Compound	Case	Theory	Remark	Arrhenius activation energy of the reaction from the adsorbed state at 250 °C [eV]	log10 of the forward rate constant from the adsorbed state (s⁻¹) at 250 °C	log10 of the reverse rate constant in s⁻¹ at 250 °C	Arrhenius activation energy for desorption of the gaseous product at 250 °C [eV]	log10[k_des(product) (s⁻¹)] at 250 °C	log10 of the probability of reaction per gas-surface collision at 250 °C
methylated amorphous SiO2 (a model of SiOCH), with 2.8 Si-CH3 and 1.4 OH per nm², carrying the product of O-H* + Mo(NtBu)2(NMe2)2 → O-Mo(NtBu)2(NMe2)* + HNMe2	reaction Mo(NtBu)2(NMe2)* + H2 → MoH(NtBu)2* + HNMe2, 10 Pa gas pressure, 1.45 nm² cell	transition-state theory on ωB97M-V//r2SCAN+rVV10	not checked against measurements; one patch of a glass that a learned potential made; the reference surface relaxed to a lower form; the slab may have a lower form	1.39	-2.8	-3.2	0.99	8.0	-15.9